DFT results

the reaction SiCl3OC(CH3)(CHC(CH3)(O))* → SiCl2OC(CH3)(CHC(CH3)(O))* + Cl* on Si-terminated NiSi2(111) by harmonic transition-state theory on rev-vdW-DF2 (remark: this method missed its lab check on barriers; a lower, chelated state may have been missed) => 200 °C forward rate constant, log10(k/s⁻¹) 3.1, 300 °C forward rate constant, log10(k/s⁻¹) 4.8, 400 °C forward rate constant, log10(k/s⁻¹) 5.9
CH3CH2CHCH2(ads) → CH3CHCHCH2(ads) + H(ads) on the Rh(111) surface by harmonic transition-state theory on r2SCAN+rVV10//rev-vdW-DF2 (remark: the same calculation in rev-vdW-DF2 missed its lab check on barriers; the slab's lower magnetic state isn't used) => 200 °C forward rate constant, log10(k/s⁻¹) 10.2, 300 °C forward rate constant, log10(k/s⁻¹) 10.6, 400 °C forward rate constant, log10(k/s⁻¹) 11.0, base-10 logarithm of the per-site reverse rate constant in s⁻¹ at 300 °C and unit coverages 5.4, log10 of the probability of reaction per surface impingement from the gas at 300 °C 0.0
the reaction Cu(CF3C(O)CC(CF3)O)(vtms)* → Cu(vtms)* + CF3C(O)CC(CF3)O* on Al-terminated θ-CuAl2(001), vtms: vinyltrimethylsilane, SiC5H12 by harmonic transition-state theory on RPBE//rev-vdW-DF2 => 200 °C forward rate constant, log10(k/s⁻¹) 6.4, 300 °C forward rate constant, log10(k/s⁻¹) 7.7, 400 °C forward rate constant, log10(k/s⁻¹) 8.6, base-10 logarithm of the per-site reverse rate constant in s⁻¹ at 300 °C and unit coverages -0.4
the reaction Al(CH3CH(CH2)CH3)(CH3O)* → Al(CH3CH(CH2)CH3)* + CH3O* on Al-terminated Al3Ta(110) by harmonic transition-state theory on optB88-vdW//rev-vdW-DF2 (remark: the same calculation in rev-vdW-DF2 missed its lab check on barriers) => 200 °C forward rate constant, log10(k/s⁻¹) 3.5, 300 °C forward rate constant, log10(k/s⁻¹) 5.0, 400 °C forward rate constant, log10(k/s⁻¹) 6.1, base-10 logarithm of the per-site reverse rate constant in s⁻¹ at 300 °C and unit coverages 10.5
dissociation of adsorbed CHNH into adsorbed CH and NH on Si-terminated C49 TiSi2(021) (lattice parameters a < c < b) by harmonic transition-state theory on rev-vdW-DF2 (remark: this method missed its lab check on barriers) => 200 °C forward rate constant, log10(k/s⁻¹) 7.0, 300 °C forward rate constant, log10(k/s⁻¹) 8.0, 400 °C forward rate constant, log10(k/s⁻¹) 8.8, base-10 logarithm of the per-site reverse rate constant in s⁻¹ at 300 °C and unit coverages -3.4
the reaction NH3* + O* → NH2* + OH* on Co(0001) by harmonic transition-state theory on RPBE//rev-vdW-DF2 (remark: a lower minimum lies just before the saddle) => log10 of the forward rate constant in s⁻¹ at 200 °C, per site at unit coverages 3.4, log10 of the forward rate constant in s⁻¹ at 300 °C, per site at unit coverages 5.1, log10 of the forward rate constant in s⁻¹ at 400 °C, per site at unit coverages 6.2
reaction SiClI2* → SiI2* + Cl* on Si-terminated ZrSi2(021) (axes c < a < b) by harmonic transition-state theory on r2SCAN+rVV10//rev-vdW-DF2 (remark: the same calculation in rev-vdW-DF2 missed its lab check on barriers; the saddle has no imaginary mode on a rigid slab; the surface itself rearranges; the saddle is mainly another motion than the bond's breaking) => 200 °C forward rate constant, log10(k/s⁻¹) 7.0, 300 °C forward rate constant, log10(k/s⁻¹) 7.9, 400 °C forward rate constant, log10(k/s⁻¹) 8.5, base-10 logarithm of the per-site reverse rate constant in s⁻¹ at 300 °C and unit coverages 1.3
CH3CH* → CH2CH* + H* on Al/Ir-terminated IrAl(110) by harmonic transition-state theory on RPBE//rev-vdW-DF2 => 200 °C forward rate constant, log10(k/s⁻¹) 6.6, 300 °C forward rate constant, log10(k/s⁻¹) 7.7, 400 °C forward rate constant, log10(k/s⁻¹) 8.4, base-10 logarithm of the per-site reverse rate constant in s⁻¹ at 300 °C and unit coverages 3.6